Calculated properties

Task: estimate the HSE06 on r2SCAN+rVV10 geometries result for wurtzite GaN with 8.33% Mg and 8.33% Ti on the cation sublattice ((0001) film at 0% biaxial strain, one quasi-random Ga40Mg4Ti4N48 cell, lowest unconstrained path found for polarization reversal in 48 formula units) (remark: not checked against measurements).
Answer: energy barrier for polarization reversal 95.9 meV per formula unit

Q: What does r2SCAN+rVV10 give for wurtzite AlN with Zn on 16.7% of the cation sites and Si on 16.7% of the cation sites ((0001) film at +1% biaxial strain, one quasi-random Al32Zn8Si8N48 cell, lowest unconstrained path found for polarization reversal in 48 formula units) (remark: not checked against measurements)?
A: The energy barrier for polarization reversal is 91.0 meV per formula unit.

Task: estimate the PBEsol result for polar orthorhombic (Pca21) ZrO2 ((101) film at +1% biaxial strain, uniform polarization reversal through the tetragonal structure) (remark: not checked against measurements).
Answer: energy barrier for polarization reversal 36.6 meV per formula unit and switched charge density along c divided by two (P_s) 51.7 μC/cm²

Q: What does PBEsol give for wurtzite GaN with Mg on 4.17% of the cation sites and Sn on 4.17% of the cation sites (stress-free, one quasi-random Ga44Mg2Sn2N48 cell, uniform polarization reversal through the layered hexagonal structure) (remark: not checked against measurements)?
A: The energy barrier for polarization reversal is 430.4 meV per formula unit, the ΔE between final and initial polarization states, E_final − E_initial, with dopants kept on their original sites is 0.8 meV per formula unit and the switched charge density along c divided by two (P_s) is 131.7 μC/cm².

Q: What does r2SCAN+rVV10 give for polar o-HfO2 with 6.25% of the cations replaced by Er and 1.56% of the O sites left vacant as compensation ((001) film at +2% biaxial strain, one quasi-random Hf30Er2O63 cell, uniform polarization reversal with the polar and spacer layers swapping roles) (remark: not checked against measurements; the path passes a structure below both polar states; probably an upper bound)?
A: The energy barrier for polarization reversal is 21.4 meV per formula unit.

Q: What does LDA give for Pca2₁ HfO2 with 6.25% La on cation sites and 3.12% H on anion sites (stress-free, one quasi-random Hf30La2O62H2 cell, uniform polarization reversal with oxygen crossing the cation planes, through Pbcm) (remark: not checked against measurements)?
A: The energy barrier for polarization reversal is 155.0 meV per formula unit, the ΔE between final and initial polarization states, E_final − E_initial, with dopants kept on their original sites is -0.1 meV per formula unit and the switched charge density along c divided by two (P_s) is 66.2 μC/cm².

Q: What does LDA give for Ba,W-codoped polar orthorhombic Hf0.5Zr0.5O2 (Pca2₁) with 3.12% Ba and 3.12% W on the cation sites (stress-free, one quasi-random Hf15Zr15BaWO64 cell, uniform polarization reversal through the tetragonal structure) (remark: not checked against measurements; the tetragonal structure is no minimum here, so the path may pass by others)?
A: The energy barrier for polarization reversal is 46.3 meV per formula unit, the ΔE between final and initial polarization states, E_final − E_initial, with dopants kept on their original sites is -10.3 meV per formula unit and the switched charge density along c divided by two (P_s) is 55.7 μC/cm².

Task: estimate the HSE06 on r2SCAN+rVV10 geometries result for polar orthorhombic (Pca21) Hf0.5Zr0.5O2 with Al on 6.25% of the cation sites, Ti on 3.12% of the cation sites and compensating vacancies on 1.56% of the O sites (stress-free, one quasi-random Zr15Hf14Al2TiO63 cell, uniform polarization reversal with the polar and spacer layers swapping roles) (remark: not checked against measurements).
Answer: energy barrier for polarization reversal 37.0 meV per formula unit